DFT results

TiVFeCo [F-43m, cubic], Zr replacing Ti (Zr_{Ti}), substitution level 1/8 by r2SCAN+rVV10 (remark: doubtful) -> density of states within about 0.4 eV of the Fermi level 0.778 states/eV per atom, spin polarisation near the Fermi level 53.38 %, net spin moment of the cell 14.31 μB, largest spin moment on one atom 1.622 μB
NpOS [P4/nmm, tetragonal], (100) slab, d_slab = 5.6 Å by DFT-PBEsol -> mean distance to the nearest neighbour 2.363 Å, distance between the film's outermost nuclei 5.092 Å, shortest distance between two atoms 2.096 Å
MnFe7 [I4/mmm, tetragonal], (100) slab, d_slab = 7.9 Å by DFT-r2SCAN -> net magnetic moment 2.90 μB per atom
Be2H3BO5 [P1, triclinic], neutral missing Be atom (v_{Be}) (site 1 of 2), supercell size: 33 atoms by mTASK -> net spin moment of the cell 2 μB, largest spin moment on one atom 0.490 μB
Hg7SeTe6 [Cm, monoclinic], neutral missing Te atom (v_{Te}) (site 1 of 6), 42-atom supercell, referenced to the pure elements by r2SCAN+D4 (remark: doubtful: it includes the strain energy of another functional's geometry) -> formation energy 1.77 eV
Nb3Mn8Ir [P3m1, trigonal], neutral antisite Nb on the Mn sublattice (Nb_{Mn}) (site 1 of 4), supercell size: 36 atoms by DFT-r2SCAN -> mean outward shift of the defect site's first shell of neighbours 0.086 Å, largest shift of a host atom 0.096 Å
Mn3Co5Ni2 [P4/mmm, tetragonal] by HSE03 (remark: not the ground state) -> density of states within about 0.4 eV of the Fermi level 0.376 states/eV per atom, spin polarisation near the Fermi level -44.88 %, largest spin moment on one atom 3.816 μB
Ca2YAu3 [Cmmm, orthorhombic], neutral antisite Au on the Y sublattice (Au_{Y}), 24-atom supercell, referenced to the pure elements by PET-MAD-S 1.6 (machine-learned potential) -> formation energy 0.28 eV
Sc3AsSe [P21/m, monoclinic] by r2SCAN+rVV10 -> density of states within about 0.4 eV of the Fermi level 0.653 states/eV per atom
Ti4Nb4Rh [I4/mmm], V substituting for Nb, 1 in 12 by DFT-r2SCAN -> substitution energy 0.12 eV
Mg4CuZn [I422, tetragonal] by DFT-HSE06 (remark: doubtful: it includes the strain energy of another functional's geometry) -> formation energy -0.08 eV per atom
KIBr6 [C2/m, monoclinic] by DFT-HSE06 (remark: doubtful: the k-points may have missed a band edge, or a crossing of bands) -> theoretical widest gap near the Fermi level 2.383 eV, theoretical gap between filled and empty levels 2.383 eV
RhNi2Al3 [P4/mmm], Ag substituting for Ni, 1 in 8 by DFT-PBEsol -> substitution energy 1.51 eV
HfZrSe2Te2 [P-3m1, trigonal], neutral antisite Hf on the Zr sublattice (Hf_{Zr}), 48-atom supercell, referenced to the pure elements by DFT (LDA) (remark: doubtful: it includes the strain energy of another functional's geometry) -> formation energy 0.17 eV
Ti4WAl2C3 [R3m, rhombohedral], neutral antisite W on the Ti sublattice (W_{Ti}) (site 3 of 4), 40-atom supercell, referenced to the pure elements by DFT-HSE06 (remark: doubtful: it includes the strain energy of another functional's geometry) -> formation energy 1.15 eV
Cu3AsS4 [P-43m], In substituting for Cu, 1 in 12 by DFT (LDA) (remark: doubtful: it includes the strain energy of another functional's geometry) -> substitution energy 0.03 eV